{"compound": "cassiterite (stannic oxide)", "system": "Zn-for-Sn substitution neighboring a F-for-O substitution, charge 0, spin 1/2, about Cs symmetry, nucleus: Sn with 6 O at 1.99 to 2.16 Å, 2.16 Å from the atom with the most spin", "method": "DD-PBE0 on HSE06 geometries", "∫(ρ↑ − ρ↓) dV over the atom's Voronoi cell [electrons]": -0.006}
{"compound": "4H-silicon carbide", "space_group": "P6_3mc", "system": "F at an interstitial site neighboring a Mg-for-Si substitution, 4H polytype, charge +1, spin 1, on the quasi-cubic site of Si, about Cs symmetry, nucleus: Si with 4 C at 1.85 to 1.89 Å, 1.85 Å from the atom with the most spin, mean of 2 alike, the higher in isotropic coupling's size of 2 such", "method": "PBEsol on HSE06 geometries", "∫(ρ↑ − ρ↓) dV over the atom's Voronoi cell [electrons]": 0.006}